compound	space group	theory	density of states within about 0.2 eV of the Fermi level [states/eV per atom]	spin polarisation near the Fermi level [%]	largest spin moment on one atom [μB]
Mn2NiAgAl4	Pmmm	GGA-PBE	0.391	-17.95	2.231